Computed values

Compound & System & Functional & Force pulling the MoCl$_2$ fragment back toward the surface at 190.78 fs [eV/Å] & Force pulling the MoCl$_2$ fragment back toward the surface at 257.76 fs [eV/Å] \\
\hline
initially clean Mo(110) with 7.2 Cl atoms added per nm² & recoil ejection of MoCl2 from the surface, MoCl$_2$ kicked as a unit along the outward surface normal, shared ligands included, bound by 10 Mo-Mo and 4 Cl-Mo bonds, Mo 1.90 Å below the topmost atom, 0.84 nm² supercell, T = 0 K, one 9.827 eV recoil trajectory & r2SCAN molecular dynamics & 0.76 & 0.30 \\